First-principles data

We ran r²SCAN on CsH2PO4 in P21/m (-3% uniaxial strain along [001]) and found that its lowest ω$_{opt}$(Γ) (< 0 if imaginary) is -762.1 cm⁻¹, its average high-frequency dielectric constant is 2.352 and its directionally averaged long-wavelength refractive index is 1.534. Experimentally, unstrained CsH2PO4 (P21/m) has a refractive index of 1.508 (at 589 nm, least principal value, optical microscopy).